crystal, case, theory, remark, lower-bound estimate of the decadic logarithm of the uptake-rate ratio of oxidised TiN to SiO2 at 150 °C, lower-bound estimate of the decadic logarithm of the uptake-rate ratio of oxidised TiN to SiO2 at 250 °C, upper limit of log10 of the uptake rate on oxidized TiN over that on SiO2 at 150 °C, upper limit of log10 of the uptake rate on oxidized TiN over that on SiO2 at 250 °C
"TiN(111) bearing a full monolayer of O on the next N sites, one third of them capped with H, vs. amorphous SiO2 at 4.1 OH/nm²", "initial uptake of bis(cyclopentadienyl)dihydridomolybdenum with no inhibitor, precursor supplied at 10 Pa", transition-state theory on rev-vdW-DF2//r2SCAN+rVV10 (no better than guessing on published processes), "this method missed its lab check on sticking probabilities; first steps on ideal surfaces, not a film's selectivity; one patch of a glass that a learned potential made; the limits are for a further step that takes 1 s or no time; the slab has a lower form; this approach missed its lab check on selectivity; uptake on SiO2 may be too high; uptake on oxidised TiN is rough", -5.6, -4.6, -2.6, -2.2